Simulation summary

1. tetragonal Pd₂Ge in I4/mmm, no. 139: HSE (remark: doubtful: it includes the strain energy of another functional's geometry) heat of formation -0.6 eV atom⁻¹
2. cubic RhAsSe in P2₁3, no. 198: MS-B86bl heat of formation -0.6 eV atom⁻¹
3. hexagonal HfTaB₄ in P6/mmm, no. 191: RPA@r2SCAN heat of formation -0.9 eV atom⁻¹
4. monoclinic Ca₅MgLa₄ in P2/m, no. 10: r²SCAN heat of formation 0.0 eV atom⁻¹
5. orthorhombic Ba₂SrMgS₄ in Cmmm, no. 65: DFT-LDA heat of formation -2.1 eV atom⁻¹
6. tetragonal Rb₂TeBr₄ in I4/mmm, no. 139: GGA-PBEsol heat of formation -1.3 eV atom⁻¹
7. tetragonal CSi₂ in I4₁/amd, no. 141: SOGGA11 heat of formation 0.1 eV atom⁻¹
8. monoclinic Hf₃S₄Se₂ in Cm, no. 8: DFT-LDA heat of formation -1.7 eV atom⁻¹
9. trigonal TiAs₂O₆F₂ in P3̄, no. 147: r²SCAN (remark: doubtful: it includes the strain energy of another functional's geometry) heat of formation -2.1 eV atom⁻¹
10. trigonal KMgPCl₆ in P312, no. 149: PBEsol+D3 heat of formation -1.4 eV atom⁻¹
11. rhombohedral LiAlSn₂O₆ in R3, no. 146: DFT-LDA (remark: doubtful: it includes the strain energy of another functional's geometry) heat of formation -2.4 eV atom⁻¹
12. rhombohedral MoB₃ in R3̄m, no. 166: PET-MAD-S 1.6 (machine-learned potential) heat of formation -0.4 eV atom⁻¹
13. tetragonal Sc₂ZrNbGe₂ in P4̄m2, no. 115: r²SCAN heat of formation -0.7 eV atom⁻¹
14. trigonal HfNb₂VN₄ in P3m1, no. 156: MS0 heat of formation -1.2 eV atom⁻¹
15. monoclinic At₂I in C2, no. 5: rVV10 heat of formation -0.4 eV atom⁻¹
16. trigonal CsK₂I₃ in P3̄m1, no. 164: HSE heat of formation -1.7 eV atom⁻¹